* (010) VTiSrTl5S8 surface [P2]: r2SCAN+rVV10 surface energy 0.35 J/m²
* magnesium cobalt iridium sulfide (MgCoIrS4) [Imma], (001) facet, ISPIN = 1: r2SCAN (remark: may be polar) surface energy 1.05 J/m²